Calculations on Rb3Tl3MnCl8 [R-3m] with r2SCAN+U+rVV10 shifted to the HSE06 gap yield an onset of direct absorption at 1 per μm of 4.81 eV, a calculated onset above band gap of 0.01 eV, an onset of direct absorption at 10 per μm of 5.17 eV, a direct absorption at 589 nm of 0.00 per μm and an efficiency of an ideal solar cell 0.5 μm thick by direct absorption of 0.0 %.
With r2SCAN shifted to the HSE06 gap, we obtain for LiSrAlF6 [P21/c] an onset of direct absorption at 1 per μm of 9.92 eV, a calculated onset above band gap of 0.18 eV, an onset of direct absorption at 10 per μm of 10.59 eV, a direct absorption at 589 nm of 0.00 per μm and an efficiency of an ideal solar cell 0.5 μm thick by direct absorption of 0.0 %.
With r2SCAN+rVV10 shifted to the HSE06 gap, we obtain for C10H10N5O6V [P-1] an onset of direct absorption at 1 per μm of 4.14 eV, a calculated onset above band gap of 0.16 eV, an onset of direct absorption at 10 per μm of 5.03 eV, a direct absorption at 589 nm of 0.00 per μm and an efficiency of an ideal solar cell 0.5 μm thick by direct absorption of 0.0 %.
Calculations on Na2Rh2GeS6 [C2/m] with r2SCAN shifted to the HSE06 gap yield an onset of direct absorption at 1 per μm of 2.77 eV, a calculated onset above band gap of 0.14 eV, an onset of direct absorption at 10 per μm of 2.86 eV, a direct absorption at 589 nm of 0.00 per μm and an efficiency of an ideal solar cell 0.5 μm thick by direct absorption of 7.0 %.
Calculations on TlW2MoO8 [P-3m1] with r2SCAN+U shifted to the HSE06 gap yield an onset of direct absorption at 1 per μm of 2.98 eV, a calculated onset above band gap of 0.28 eV, an onset of direct absorption at 10 per μm of 3.22 eV, a direct absorption at 589 nm of 0.00 per μm and an efficiency of an ideal solar cell 0.5 μm thick by direct absorption of 4.3 %.
With r2SCAN+rVV10 shifted to the HSE06 gap, we obtain for Rb3TaS4 [Pnma] an onset of direct absorption at 1 per μm of 4.00 eV, a calculated onset above band gap of 0.16 eV, an onset of direct absorption at 10 per μm of 4.12 eV, a direct absorption at 589 nm of 0.00 per μm and an efficiency of an ideal solar cell 0.5 μm thick by direct absorption of 0.0 %.
Calculations on C4H20MnN4O18V6 [P-1] with r2SCAN+U+rVV10 shifted to the HSE06 gap yield an onset of direct absorption at 1 per μm of 2.93 eV, a calculated onset above band gap of 0.07 eV, an onset of direct absorption at 10 per μm of 4.58 eV, a direct absorption at 589 nm of 0.00 per μm and an efficiency of an ideal solar cell 0.5 μm thick by direct absorption of 5.1 %.
With r2SCAN+rVV10 shifted to the HSE06 gap, we obtain for C10H21ClN2O [P21] an onset of direct absorption at 1 per μm of 4.03 eV, a calculated onset above band gap of 0.00 eV, an onset of direct absorption at 10 per μm of 4.03 eV, a direct absorption at 589 nm of 0.00 per μm and an efficiency of an ideal solar cell 0.5 μm thick by direct absorption of 0.0 %.
Calculations on Rb2NaTiF6 [Immm] with r2SCAN+U shifted to the HSE06 gap yield an onset of direct absorption at 1 per μm of 8.00 eV, a calculated onset above band gap of 4.75 eV, an onset of direct absorption at 10 per μm of 8.21 eV, a direct absorption at 589 nm of 0.00 per μm and an efficiency of an ideal solar cell 0.5 μm thick by direct absorption of 0.2 %.
With r2SCAN+rVV10 shifted to the HSE06 gap, we obtain for C13H17ClN2O3S [P-1] an onset of direct absorption at 1 per μm of 3.16 eV, a calculated onset above band gap of 0.05 eV, an onset of direct absorption at 10 per μm of 3.30 eV, a direct absorption at 589 nm of 0.00 per μm and an efficiency of an ideal solar cell 0.5 μm thick by direct absorption of 2.4 %.
Calculations on V2OF8 [P2/c] with r2SCAN+rVV10 shifted to the HSE06 gap yield an onset of direct absorption at 1 per μm of 4.06 eV, a calculated onset above band gap of 0.02 eV, an onset of direct absorption at 10 per μm of 4.20 eV, a direct absorption at 589 nm of 0.00 per μm and an efficiency of an ideal solar cell 0.5 μm thick by direct absorption of 0.0 %.
Calculations on Tl2BeBr4 [P21/m] with r2SCAN shifted to the HSE06 gap + spin-orbit coupling yield an onset of direct absorption at 1 per μm of 3.85 eV, a calculated onset above band gap of 0.08 eV, an onset of direct absorption at 10 per μm of 4.26 eV, a direct absorption at 589 nm of 0.00 per μm and an efficiency of an ideal solar cell 0.5 μm thick by direct absorption of 0.1 %.
Calculations on TlPaTeO6 [P-31c] with r2SCAN shifted to the HSE06 gap yield an onset of direct absorption at 1 per μm of 3.50 eV, a calculated onset above band gap of 0.10 eV, an onset of direct absorption at 10 per μm of 4.47 eV, a direct absorption at 589 nm of 0.00 per μm and an efficiency of an ideal solar cell 0.5 μm thick by direct absorption of 1.3 %.
Calculations on KLa5C2Cl10 [P21/c] with r2SCAN+rVV10 shifted to the HSE06 gap yield an onset of direct absorption at 1 per μm of 2.85 eV, a calculated onset above band gap of 0.00 eV, an onset of direct absorption at 10 per μm of 2.89 eV, a direct absorption at 589 nm of 0.00 per μm and an efficiency of an ideal solar cell 0.5 μm thick by direct absorption of 6.4 %.
With r2SCAN shifted to the HSE06 gap, we obtain for Er3SiO4(SeO3)2F [Pnna] (remark: 4f levels left out) an onset of direct absorption at 1 per μm of 5.80 eV, a calculated onset above band gap of 0.03 eV, an onset of direct absorption at 10 per μm of 5.97 eV, a direct absorption at 589 nm of 0.00 per μm and an efficiency of an ideal solar cell 0.5 μm thick by direct absorption of 0.0 %.
Calculations on Cs2LiIn3F12 [R-3m] with r2SCAN shifted to the HSE06 gap yield an onset of direct absorption at 1 per μm of 6.93 eV, a calculated onset above band gap of 0.38 eV, an onset of direct absorption at 10 per μm of 7.64 eV, a direct absorption at 589 nm of 0.00 per μm and an efficiency of an ideal solar cell 0.5 μm thick by direct absorption of 0.0 %.
With r2SCAN+rVV10 shifted to the HSE06 gap, we obtain for KTlMgBr4 [P21/m] an onset of direct absorption at 1 per μm of 5.14 eV, a calculated onset above band gap of 0.17 eV, an onset of direct absorption at 10 per μm of 5.35 eV, a direct absorption at 589 nm of 0.00 per μm and an efficiency of an ideal solar cell 0.5 μm thick by direct absorption of 0.0 %.
Calculations on YScCr2O6 [R3] with r2SCAN+U shifted to the HSE06 gap yield an onset of direct absorption at 1 per μm of 4.71 eV, a calculated onset above band gap of 0.10 eV, an onset of direct absorption at 10 per μm of 5.11 eV, a direct absorption at 589 nm of 0.00 per μm and an efficiency of an ideal solar cell 0.5 μm thick by direct absorption of 0.0 %.
With r2SCAN shifted to the HSE06 gap, we obtain for Cs2AgZn(SCN)5 [Pmn21] an onset of direct absorption at 1 per μm of 4.24 eV, a calculated onset above band gap of 0.07 eV, an onset of direct absorption at 10 per μm of 4.85 eV, a direct absorption at 589 nm of 0.00 per μm and an efficiency of an ideal solar cell 0.5 μm thick by direct absorption of 0.0 %.
With r2SCAN shifted to the HSE06 gap, we obtain for YNbO4 [P2/c] an onset of direct absorption at 1 per μm of 5.42 eV, a calculated onset above band gap of 0.44 eV, an onset of direct absorption at 10 per μm of 5.75 eV, a direct absorption at 589 nm of 0.00 per μm and an efficiency of an ideal solar cell 0.5 μm thick by direct absorption of 0.0 %.
Calculations on C13H9CoNO5 [Imma] with r2SCAN+rVV10 shifted to the HSE06 gap yield an onset of direct absorption at 1 per μm of 3.24 eV, a calculated onset above band gap of 0.09 eV, an onset of direct absorption at 10 per μm of 3.65 eV, a direct absorption at 589 nm of 0.00 per μm and an efficiency of an ideal solar cell 0.5 μm thick by direct absorption of 2.6 %.
With r2SCAN shifted to the HSE06 gap, we obtain for Ba4Sn3O10 [I4/mmm] an onset of direct absorption at 1 per μm of 3.49 eV, a calculated onset above band gap of 0.37 eV, an onset of direct absorption at 10 per μm of 5.39 eV, a direct absorption at 589 nm of 0.00 per μm and an efficiency of an ideal solar cell 0.5 μm thick by direct absorption of 1.2 %.
With r2SCAN shifted to the HSE06 gap, we obtain for SrO2 [C2/c] an onset of direct absorption at 1 per μm of 5.52 eV, a calculated onset above band gap of 0.42 eV, an onset of direct absorption at 10 per μm of 5.73 eV, a direct absorption at 589 nm of 0.00 per μm and an efficiency of an ideal solar cell 0.5 μm thick by direct absorption of 0.0 %.
With r2SCAN+rVV10 shifted to the HSE06 gap, we obtain for VF5 [P21] an onset of direct absorption at 1 per μm of 4.98 eV, a calculated onset above band gap of 0.06 eV, an onset of direct absorption at 10 per μm of 5.17 eV, a direct absorption at 589 nm of 0.00 per μm and an efficiency of an ideal solar cell 0.5 μm thick by direct absorption of 0.0 %.